Calculated properties

* freestanding (100)-oriented HfO$_{2}$ thin film 6 cation layers thick, cut from the ferroelectric orthorhombic Pca2_1 phase, polar axis c, 1×2 cell, bare, doped with 2 Al for Hf and 1 O vacancy per 51 Å² cell, dopants in the middle layers: r2SCAN+rVV10 (remark: not checked against measurements; the doped film is only metastable; the k-mesh can miss a band edge) ionisation energy (face with the higher vacuum level) 7.67 eV, ionisation energy (face with the lower vacuum level) 7.34 eV, electron affinity (face with the higher vacuum level) 3.58 eV, electron affinity (face with the lower vacuum level) 3.25 eV, theoretical band gap (counting any surface states) 4.09 eV
* the gas-phase silylation Ir(acac)(CO)2 + SiH4 → Ir(SiH3)(CO)2 + Hacac, Hacac: acetylacetone (enol), acac: acetylacetonate: PW6B95-D3(BJ)//ωB97X-D3(BJ) (remark: not checked against measurements) transition-state enthalpy at 298 K (relative to the separated reactants, singlet path, step 1 of 2) 62.6 kJ/mol
* amorphous In-Ga oxide (In:Ga = 2:1), In atom (bonded to 5 O; 3.98 Å from the defect) at an O vacancy holding two H (charge 0; as two H on metals; the missing O was bonded to 4 In; nearest metals In at 2.1 Å, In at 2.2 Å, In at 2.6 Å, In at 2.6 Å and In at 3.5 Å): LAK on r2SCAN geometries (remark: such values missed their lab check, which had only other elements; a learned potential made the glass) quadrupole coupling C_Q of ¹¹⁵In 273 MHz
* polar Pca2₁ phase of HfO$_{2}$ with 3.12 cat.% Be and compensating vacancies on 1.56% of O sites, (001) film at -2% biaxial strain, one quasi-random Hf31BeO63 cell, single domain, axis 1 the long one and 3 along the polarization as counted from fluorite: r2SCAN+rVV10 clamped-ion piezoelectric constant e33 0.64 C/m², internal-strain part of the piezoelectric constant e33 -1.72 C/m², clamped-ion elastic constant C33 471 GPa